DFT results

Within BEEF-vdW, the neutral C interstitial ($\mathrm{C_{i}}$) in YCu$_{4}$Ga$_{8}$ in C2/m (26-atom cell, from the pure elements) (remark: doubtful: it includes the strain energy of another functional's geometry) is found to have a ΔE$_{f}$ of 2.49 eV.
The (11-20) surface of CaPtP in P-6m2 (22.1 Å film) was studied in DFT (PBEsol), where its vacuum work function equals 4.13 eV.
Within PET-OMat-S (machine-learned potential), Sc substituting for Hf in Hf4Co7Ge6 in Im-3m (1 in 8) is found to have a substitution energy of -0.24 eV.
SrGe$_{2}$Br$_{6}$ in C2/m was studied in r2SCAN+rVV10, where its calculated energy band gap equals 2.72 eV.